Calculated properties

- pristine (010) facet of Pnma NiSi (smallest lattice constant b), surface Ni atom (bonded to 6 Si, and to Mo of the adsorbate; 1.3 Å below the adsorbate-free surface's top heavy atom) beside intact adsorbed MoO2Cl2, coverage 0.89 per nm²: PBEsol ΔSCF on r2SCAN+rVV10 geometries (remark: its lab check passed, but had no case like this; the thin slab distorts; the surface is metastable, as it has a lower form) Ni 2p3/2 binding energy shift relative to the substrate peak -0.20 eV
- first intermediate in the aqueous cleavage of the Ge-Ge bond of Ge(GeH3)2F-GeH3 (a cluster model of germanium) by HF2⁻, 3 further explicit waters, etchant at 1 mol/L, associative path; at this point: adduct: B3LYP-D4/C-PCM r(Ge–Ge_leaving) 2.441 Å
- amorphous InGaZnO4 of low density (4.75 g/cm³), Zn atom (bonded to 4 O; 3.51 Å from the defect) at interstitial H (charge -1; as H on metal; nearest metals In at 1.8 Å, Ga at 2.7 Å, Zn at 2.8 Å, Ga at 3.1 Å and In at 3.3 Å): r²SCAN (remark: such values missed their lab check; a learned potential made the glass; usually not the lowest form at this charge; the sign means little, as η is near 1) C_Q (e²qQ/h) of ⁶⁷Zn 30.3 MHz, electric-field-gradient (EFG) asymmetry η 0.93
- pristine rhodium (111) substrate, C atom (in C2H6N; bonded to 3 H and N; one of 2 alike) of the adsorbed product of the step Hf(NMe2)4 → Hf(NMe2)3* + NMe2*, coverage 1.01 per nm²: r2SCAN on r2SCAN+rVV10 geometries (remark: the product may have lower forms) Bader effective charge of carbon in the ground state 0.39 e, q_Bader(C) with the core hole (hole charge included) -0.78 e, Bader electron gain ΔN of the adsorbate in response to core ionization (overestimates the transferred charge) 0.64, peak-to-peak variation of the initial-state carbon 1s shift among like atoms 0.15 eV
- H2S at the β-Si3N4(0001) surface with Cl and NH densities of 6.0 and 6.0 per nm², coverage 0.67 per nm², intact: RPA+rSE@PBEsol//r2SCAN+rVV10 (remark: not checked against measurements) electronic adsorption energy ΔE_ads, exothermic negative -0.15 eV
- clean (101) surface of TiO2 (anatase, I4_1/amd), etch step *Ti + *OH + HBr(g) → *Ti-Br + H2O(g) (HBr turning OH into H2O; once the site has reacted with 1 HBr), 1.16 nm² cell: rev-vdW-DF2//r2SCAN+rVV10 (remark: not checked against measurements) ΔE_ads prior to reaction (< 0 when bound) -0.68 eV, E(separated products) − E(separated reactants) 0.05 eV, energy change on forming the adsorbed products from the separated reactants -0.62 eV, desorption energy of the gas-phase product 0.66 eV
- clean NiAl(110) surface, Mo atom (in C5MoO5; bonded to 5 C, and to 2 Ni and 2 Al of the surface) of reacted Mo(CO)6 (split into C5MoO5 (on Al and Ni) and CO (on Ni)), coverage 1.08 per nm²: PBEsol ΔSCF on r2SCAN+rVV10 geometries (remark: not checked against measurements; other products may be lower; less sure for a transition metal in a compound) vacuum-referenced Mo 3d5/2 binding-energy shift from Mo bonded to 6 C in gas-phase molybdenum hexacarbonyl (using the adsorbate-free surface's work function) -1.78 eV
- gaseous BH2N(C(CH3)(NCH3))(CH3), 10 Pa in 100 Pa of N2: unimolecular rate theory on ωB97M(2)//PBE0-D3(BJ) (remark: the same calculation in ωB97M-V missed its lab check on main-group rates; faster routes may be missing) common logarithm of the upper bound to the total one-step unimolecular thermal decomposition rate in s⁻¹ at 100 °C -19.0, common logarithm of the upper bound to the total one-step unimolecular thermal decomposition rate in s⁻¹ at 200 °C -11.2, common logarithm of the upper bound to the total one-step unimolecular thermal decomposition rate in s⁻¹ at 300 °C -6.1, common logarithm of the upper bound to the total one-step unimolecular thermal decomposition rate in s⁻¹ at 400 °C -2.5, temperature at which the upper bound on the total single-step unimolecular decomposition rate constant reaches 0.01 s⁻¹ 415 °C
- the second intermediate in the aqueous cleavage of the Y-O bond of YF2(H2O)-OY(OH)2(H2O) (a cluster model of Y2O3) by HF2⁻, 3 further explicit waters, etchant at 1 mol/L, a path on which the metal first binds the new group; at this point: with the bond whole and a new group other than water on the metal: B3LYP-D4/C-PCM yttrium–oxygen separation along the bond to the leaving group 2.320 Å
- Sc-decorated Σ5 (210)[001] symmetric tilt GB in face-centred cubic Cu, substituting for Cu, 7.0 solute atoms per nm²: PBEsol + Landauer transport (remark: the same calculation in r2SCAN missed its lab check on pure metals' clean boundaries; the solute changed the boundary's structure; may not be converged) change in specific resistance relative to the clean grain boundary 0.361 fΩ m², Sharvin-corrected specific resistance 0.500 fΩ m², average reflection probability R 36.7 %, Landauer–Büttiker conductance per unit area 0.7344 ×10¹⁵ S/m²
- a free-standing (111) film of 3 cation layers cut from polar orthorhombic (Pca21) Hf0.5Zr0.5O2, polar axis c, Hf and Zr in alternate planes, with 1 × (F⁻ added on the positive face and O replaced by F on the negative face) per 45 Å² cell: HSE06 on r2SCAN+rVV10 geometries (remark: not checked against measurements; the k-mesh can miss a band edge) electron affinity from the bulk CBM at the positive polar surface 2.74 eV, bulk-referenced electron affinity (negative polarization face) 2.31 eV
- neutral hydrolysis of the Si-O bond in the silicon oxynitride cluster model Si(NH2)3-OSiH3 in water, 3 further explicit waters, in pure water, associative path: r2SCAN-D4/SMD//B3LYP-D4 (remark: this method missed its lab check) TS4 Gibbs free energy w.r.t. reactants at infinite separation (Si–O bond making, 25 °C) 37.3 kJ mol⁻¹, ΔG(INT4) vs. separated reactants (adduct, 25 °C) -23.9 kJ mol⁻¹, Gibbs free energy at 25 °C of the fifth transition structure (breaking Si–O bond) referenced to the infinitely separated reactants 21.3 kJ mol⁻¹, ΔG of the product complex vs. separated reactants (25 °C) -34.6 kJ mol⁻¹
- gas-phase dissociative ionization e⁻ + GeMe3I → GeMe2I + CH3⁺ + 2 e⁻: CCSD(T)//ωB97X-D3(BJ) (remark: not checked against measurements) thermochemical onset at 0 K 13.19 eV
- WOF3 adsorbed on Si-terminated tetragonal WSi2(112): rev-vdW-DF2 (remark: some starts fell apart, so it may be short-lived) ΔZPE_ads 0.04 eV, net Bader charge of the adsorbate -1.43 e, ΔΦ_ads at an area of 1.24 nm² per adsorbate 0.11 eV, largest harmonic frequency of the adsorbed species 692 cm-1
- Si(NHSiH3)3-NH2 + H2SO4 reaction in water (Si–N bond breaking, silicon nitride cluster model), 3 further explicit waters, etchant at 1 mol/L, its parts already together, associative path: r2SCAN-D4/SMD//B3LYP-D4 (remark: this method missed its lab check; in ωB97M-V/SMD it lies below a neighboring minimum, so is no barrier from that side) first transition-state free energy with respect to infinitely separated reactants (silicon–oxygen bond formation and hydrogen transfer, 25 °C) -7.2 kJ mol⁻¹
- rock salt GaN with Zn on 33.3% of the cation sites and Nb on 16.7% of the cation sites, stress-free, one quasi-random Ga24Zn16Nb8N48 cell: r2SCAN+rVV10 (remark: this method missed its lab check) ΔE relative to wurtzite 478.5 meV per formula unit
- pristine ruthenium (0001) substrate, surface Ru atom (bonded to 9 Ru, and to 2 C of the adsorbate; level with the adsorbate-free surface's top heavy atom; one of 2 alike) beside intact adsorbed MgCp2, coverage 0.99 per nm²: r2SCAN+rVV10 (remark: partly dissociated, with a bond stretched by over 18%) d_min(Ru–Ru) 2.61 Å, maximum bond distance r_max(Ru–Ru) 2.76 Å, shortest Ru–C bond length to the adsorbate 2.37 Å, Ru-C bond length to adsorbate (max) 2.55 Å
- reaction RuCl2(NH2)(g) → RuCl(NH2)(g) + Cl(g): CCSD(T)//ωB97X-D3(BJ) (remark: not checked against measurements) bond dissociation energy (BDE) at 0 K 3.06 eV
- the gas-phase reaction HfCpCl3 + SiF(OH)(OSiH3)2 → Hf(OSiF(OSiH3)2)Cl3 + CpH, second reactant: a molecular model of a silanol beside a fluoride; surface modeled: silica: ωB97X-D3(BJ) entropy of reaction at 298 K and 1 bar -36.1 J/(mol K), ΔZPE of reaction -1.2 kJ mol⁻¹
- third transition state in the aqueous cleavage of the Si-O bond of Si(OH)3-OAl(OH)3⁻ (a cluster model of a silicate of Al) by acid hydrolysis with H3O⁺, 3 further explicit waters, etchant at 1 mol/L, associative path; at this point: Si-O breaks and H transfer: B3LYP-D4/C-PCM silicon–oxygen separation along the bond to the leaving group 2.007 Å, magnitude of the unstable-mode frequency 513 cm-1
- polar Pca2₁ phase of HfO2 with 12.5 cat.% Ga and 12.5 cat.% Ta, stress-free, one quasi-random Hf24Ga4Ta4O64 cell, single domain, axis 1 the long one and 3 along the polarization as counted from fluorite: r2SCAN+rVV10 (remark: not checked against measurements; functionals disagree widely) e33 -1.84 C/m²
- amorphous 1:1:2 indium-gallium-zinc oxide, O atom (of a hydroxyl; neighbours Ga at 1.95 Å (which has 4 O), Zn at 2.01 Å (4 O), In at 2.35 Å (5 O); H at 0.981 Å; 0.98 Å from the defect) at interstitial H (charge +1; as a hydroxyl; nearest metals Ga at 2.5 Å, Zn at 2.6 Å, Zn at 2.6 Å, Ga at 2.7 Å and In at 2.7 Å): LAK ΔSCF on r2SCAN geometries (remark: a learned potential made the glass; without the cell's charged background, about 0.2 eV higher per unit of positive charge) ΔBE(O 1s) relative to the O mean in the defect-free film 1.95 eV
- bare Mo(110), C atom (in C8H13Pt; bonded to 3 H and Pt, and to 2 Mo of the surface) of the adsorbed product of the step Pt(MeCp)Me3 → Pt(MeCp)Me2* + Me*, coverage 0.89 per nm²: r2SCAN on r2SCAN+rVV10 geometries (remark: the product may have lower forms) Bader effective charge of carbon in the ground state -0.33 e, q_Bader(C) with the core hole (hole charge included) -1.11 e, Bader electron gain ΔN of the adsorbate in response to core ionization (overestimates the transferred charge) 0.68
- Si, carbon–arsenic complex (C_i–As_Si), charge 0, spin 1/2, about Cs symmetry, nucleus: As with 1 C at 1.90 Å and 2 Si at 2.34 Å, part of the defect, 1.9 Å from the atom with the most spin: DD-PBE0 on HSE06 geometries (remark: sensitive to the k-mesh; the isotropic part lacks core polarization) ⁷⁵As isotropic hfcc -15.5 MHz, b(⁷⁵As) (anisotropic hf term, A∥ = a + 2b) -4.35 MHz
- SiI3OC(CH3)(CHC(CH3)(O))(ads) → acac(ads) + SiI3(ads) on CoSi(100) (Co/Si-terminated), acac: acetylacetonate: harmonic transition-state theory on optB88-vdW//rev-vdW-DF2 (remark: the same calculation in rev-vdW-DF2 missed its lab check on barriers; a lower, chelated state may have been missed; only an estimate, as no saddle converged; further bonds break past the saddle) log10 kf(200 °C) in s⁻¹ 7.6, log10 kf(300 °C) in s⁻¹ 8.8, log10 kf(400 °C) in s⁻¹ 9.6
- gas-phase ion-pair formation e⁻ + RhCp(CNMe) → Rh(CNMe)⁺ + Cp⁻ + e⁻, CNMe: methyl isocyanide: B2GP-PLYP-D3(BJ)//ωB97X-D3(BJ) (remark: not checked against measurements; a ground state's spin is unsure) thermochemical onset at 0 K 7.79 eV
- single Pt adatom at a B-type step on Pt(111): GGA-PBEsol total-energy difference, adatom at the base of the step minus adatom on the terrace -0.984 eV
- gas-phase reaction W(nPr)F5 → WF5 + nPr: ωB97M(2)//PBE0-D3(BJ) ΔH_diss(298 K) of the bond 201.5 kJ mol⁻¹
- F-43m SiGe host with gallium incorporated at 1.56% of the germanium lattice positions (3.7×10²⁰ cm⁻³), ordered alloy, periodic array of neutral dopants, at the undoped r2SCAN lattice, no spin-orbit coupling: r²SCAN (remark: not checked against measurements) number of free holes contributed by each dopant atom 1
- clean GaAs(110) surface, surface Ga atom (bonded to 3 As, and to N of the adsorbate; 0.4 Å below the adsorbate-free surface's top heavy atom) beside intact adsorbed pyridine, coverage 0.74 per nm²: r2SCAN+rVV10 Ga-As bond distance 2.45 Å, distance from surface Ga to the bonded N atom of the adsorbate 2.09 Å
- gas-phase reaction [BMe2(OMe)]2 → 2 BMe2(OMe): ωB97M(2)//PBE0-D3(BJ) (remark: not checked against measurements) dissociation enthalpy ΔH at 298 K 24.9 kJ mol⁻¹
- bare W(110) versus amorphous Si3N4 with 4.3 NH2 and 4.3 NH per nm², initial uptake of SiH3(NSi2H6) after the inhibitor aniline (100 Pa; a full layer wherever it stays), precursor at 10 Pa: transition-state theory on rev-vdW-DF2//r2SCAN+rVV10 (no better than guessing on published processes) (remark: this method missed its lab check on sticking probabilities; first steps on ideal surfaces, not a film's selectivity; one patch of a glass that a learned potential made; the slab has a lower form; this approach missed its lab check on selectivity; uptake on Si3N4 may be too low; uptake on W(110) is rough) log10 of the relative uptake rate on W(110) versus Si3N4 at 150 °C 9.9, log10 of the relative uptake rate on W(110) versus Si3N4 at 250 °C 9.0, log10 of the relative uptake rate on W(110) versus Si3N4 at 350 °C 8.4